Relaxed structures from a DFT study of these cases:
- Hf in place of one Ti atom in the top plane of the Si/Ti-terminated C54-TiSi2(131) surface; axes a < b < c
- Hf in place of one Ti atom 0.6 Å below the Si/Ti-terminated C54-TiSi2(131) surface; axes a < b < c
- Hf in place of one Ti atom 2.8 Å below the Si/Ti-terminated C54-TiSi2(131) surface; axes a < b < c
- Hf in place of one Ti atom 4.6 Å below the Si/Ti-terminated C54-TiSi2(131) surface; axes a < b < c

They can include metastable forms, forms that only their symmetry keeps from distorting, and reference structures, such as a clean host or a free molecule. Many lattices were held, and may come from another functional. Learned potentials proposed many of the starting structures, and made any amorphous part.

A slab (1 Hf, 40 Si and 19 Ti atoms), relaxed in rev-vdW-DF2 with the first 18 atoms held:
60
Lattice="8.3057 0 0 -4.139 8.8658 0 0 0 23.3" pbc="T T F"
Si -1.577 3.965 5.5
Si 1.216 3.954 5.54
Ti 3.972 3.96 5.52
Ti -2.25 8.393 5.52
Si 0.507 8.398 5.5
Si 3.299 8.387 5.54
Si 0.493 1.588 6.075
Si 3.285 1.577 6.115
Ti 6.042 1.582 6.095
Ti -0.18 6.015 6.095
Si 2.576 6.021 6.075
Si 5.368 6.01 6.115
Ti -0.194 3.316 7.821
Si 2.562 3.321 7.801
Si 5.355 3.31 7.841
Si -0.868 7.743 7.841
Ti 1.889 7.749 7.821
Si 4.646 7.754 7.801
Si 4.609 0.956 8.324
Si -1.613 5.389 8.323
Ti 1.864 0.94 8.366
Si 7.421 0.931 8.384
Si 1.199 5.364 8.385
Ti 3.947 5.373 8.367
Si 1.182 2.661 10.132
Ti 3.948 2.676 10.101
Si 6.706 2.664 10.096
Ti -2.273 7.107 10.101
Si 0.488 7.096 10.101
Si 3.267 7.093 10.135
Si 0.46 0.302 10.666
Si 3.258 0.298 10.682
Ti 6.011 0.29 10.683
Ti -0.215 4.724 10.68
Si 2.54 4.739 10.671
Si 5.338 4.732 10.682
Ti -0.206 2.02 12.445
Si 2.548 2.038 12.383
Si 5.336 2.002 12.442
Si -0.887 6.44 12.446
Si 4.632 6.473 12.384
Ti 1.88 6.455 12.469
Si -1.643 4.066 12.935
Ti 3.928 4.096 12.949
Si 0.439 8.505 12.938
Ti -2.296 8.536 12.957
Si 1.205 4.053 13.05
Si 3.296 8.492 13.063
Si 6.573 1.475 14.645
Si 0.314 5.832 14.638
Si 1.242 1.397 14.74
Ti 3.94 1.383 14.651
Ti -2.28 5.807 14.653
Si 3.359 5.79 14.742
Ti -0.277 3.437 15.227
Si 2.529 3.483 15.239
Si 5.223 3.52 15.288
Si -3.667 7.931 15.266
Si -1.057 7.971 15.302
Hf 1.798 7.877 15.36

A slab (1 Hf, 40 Si and 19 Ti atoms), relaxed in rev-vdW-DF2 with the first 18 atoms held:
60
Lattice="8.3057 0 0 -4.139 8.8658 0 0 0 23.3" pbc="T T F"
Si -1.577 3.965 5.5
Si 1.216 3.954 5.54
Ti 3.972 3.96 5.52
Ti -2.25 8.393 5.52
Si 0.507 8.398 5.5
Si 3.299 8.387 5.54
Si 0.493 1.588 6.075
Si 3.285 1.577 6.115
Ti 6.042 1.582 6.095
Ti -0.18 6.015 6.095
Si 2.576 6.021 6.075
Si 5.368 6.01 6.115
Ti -0.194 3.316 7.821
Si 2.562 3.321 7.801
Si 5.355 3.31 7.841
Si -0.868 7.743 7.841
Ti 1.889 7.749 7.821
Si 4.646 7.754 7.801
Si 4.608 0.956 8.321
Si -1.614 5.39 8.326
Ti 1.865 0.94 8.365
Si 7.423 0.931 8.384
Si 1.198 5.364 8.385
Ti 3.949 5.372 8.365
Si 1.184 2.662 10.133
Ti 3.951 2.672 10.101
Si 6.707 2.668 10.096
Ti -2.274 7.106 10.107
Si 0.481 7.1 10.093
Si 3.269 7.094 10.128
Si 0.466 0.304 10.67
Si 3.252 0.301 10.686
Ti 6.009 0.292 10.676
Ti -0.214 4.729 10.687
Si 2.551 4.733 10.667
Si 5.337 4.731 10.694
Ti -0.21 2.027 12.438
Si 5.338 2.008 12.438
Si 2.543 2.05 12.372
Ti 1.865 6.461 12.418
Si 4.62 6.48 12.382
Si -0.882 6.445 12.454
Si -1.64 4.064 12.938
Si 0.451 8.504 12.944
Si 1.204 4.067 13.035
Ti 3.933 4.103 12.994
Ti -2.294 8.542 12.999
Si 3.278 8.489 13.035
Ti 3.927 1.395 14.625
Si 1.233 1.438 14.718
Si 6.577 1.433 14.656
Si 3.206 5.835 14.695
Si 0.405 5.868 14.658
Hf -2.304 5.823 14.8
Ti -0.269 3.443 15.223
Ti 1.815 7.897 15.246
Si 4.522 8.048 15.249
Si 2.527 3.483 15.256
Si -0.91 8.004 15.323
Si 5.239 3.403 15.365

A slab (1 Hf, 40 Si and 19 Ti atoms), relaxed in rev-vdW-DF2 with the first 18 atoms held:
60
Lattice="8.3057 0 0 -4.139 8.8658 0 0 0 23.3" pbc="T T F"
Si -1.577 3.965 5.5
Si 1.216 3.954 5.54
Ti 3.972 3.96 5.52
Ti -2.25 8.393 5.52
Si 0.507 8.398 5.5
Si 3.299 8.387 5.54
Si 0.493 1.588 6.075
Si 3.285 1.577 6.115
Ti 6.042 1.582 6.095
Ti -0.18 6.015 6.095
Si 2.576 6.021 6.075
Si 5.368 6.01 6.115
Ti -0.194 3.316 7.821
Si 2.562 3.321 7.801
Si 5.355 3.31 7.841
Si -0.868 7.743 7.841
Ti 1.889 7.749 7.821
Si 4.646 7.754 7.801
Si 4.608 0.955 8.325
Si -1.613 5.387 8.326
Ti 1.863 0.941 8.367
Si 7.421 0.931 8.388
Si 1.199 5.365 8.386
Ti 3.95 5.372 8.366
Si 1.177 2.657 10.137
Ti 3.955 2.667 10.107
Si 6.707 2.67 10.099
Ti -2.272 7.109 10.102
Si 0.467 7.11 10.073
Si 3.282 7.104 10.119
Si 2.552 4.707 10.636
Si 0.464 0.304 10.679
Si 3.246 0.3 10.696
Ti 6.008 0.297 10.7
Ti -0.214 4.729 10.7
Si 5.339 4.735 10.694
Ti -0.222 2.03 12.449
Si 2.537 2.049 12.391
Si 4.665 6.479 12.398
Si 5.331 2.025 12.466
Si -0.916 6.444 12.478
Hf 1.875 6.456 12.494
Si -1.65 4.081 12.967
Ti 3.914 4.112 12.976
Ti -2.3 8.552 12.983
Si 0.394 8.56 12.964
Si 1.182 4.004 13.115
Si 3.336 8.541 13.111
Ti 3.92 1.405 14.684
Si 6.555 1.446 14.672
Ti -2.288 5.816 14.689
Si 1.212 1.417 14.75
Si 3.356 5.811 14.836
Si 0.316 5.857 14.768
Ti 1.802 7.88 15.248
Ti -0.307 3.44 15.272
Si 2.519 3.505 15.306
Si 5.208 3.529 15.299
Si -3.675 7.925 15.288
Si -1.004 7.96 15.301

A slab (1 Hf, 40 Si and 19 Ti atoms), relaxed in rev-vdW-DF2 with the first 18 atoms held:
60
Lattice="8.3057 0 0 -4.139 8.8658 0 0 0 23.3" pbc="T T F"
Si -1.577 3.965 5.5
Si 1.216 3.954 5.54
Ti 3.972 3.96 5.52
Ti -2.25 8.393 5.52
Si 0.507 8.398 5.5
Si 3.299 8.387 5.54
Si 0.493 1.588 6.075
Si 3.285 1.577 6.115
Ti 6.042 1.582 6.095
Ti -0.18 6.015 6.095
Si 2.576 6.021 6.075
Si 5.368 6.01 6.115
Ti -0.194 3.316 7.821
Si 2.562 3.321 7.801
Si 5.355 3.31 7.841
Si -0.868 7.743 7.841
Ti 1.889 7.749 7.821
Si 4.646 7.754 7.801
Si 4.588 0.966 8.299
Si -1.614 5.388 8.326
Ti 1.866 0.941 8.369
Si 7.44 0.934 8.363
Si 1.203 5.357 8.388
Ti 3.952 5.365 8.364
Si 1.182 2.663 10.137
Ti 3.95 2.673 10.118
Si 6.714 2.726 10.079
Si 3.304 7.044 10.138
Ti -2.273 7.102 10.11
Si 0.448 7.061 10.081
Si 0.497 0.309 10.689
Si 3.216 0.304 10.713
Hf 6.01 0.296 10.712
Ti -0.214 4.729 10.705
Si 2.538 4.729 10.68
Si 5.331 4.738 10.707
Si 2.533 2.05 12.417
Si 4.63 6.489 12.409
Ti -0.224 2.033 12.464
Si 5.311 2.053 12.532
Si -0.898 6.448 12.472
Ti 1.866 6.465 12.461
Si -1.65 4.091 12.967
Ti 3.908 4.125 12.987
Ti -2.304 8.543 13.008
Si 0.412 8.5 13.013
Si 1.191 4.069 13.071
Si 3.301 8.491 13.127
Ti 3.916 1.395 14.706
Si 6.557 1.435 14.718
Ti -2.292 5.822 14.688
Si 0.346 5.872 14.699
Si 1.203 1.414 14.752
Si 3.3 5.849 14.75
Ti -0.295 3.452 15.251
Si 2.512 3.513 15.268
Si 5.218 3.526 15.305
Si -3.696 7.927 15.302
Si -0.984 7.945 15.32
Ti 1.799 7.878 15.277
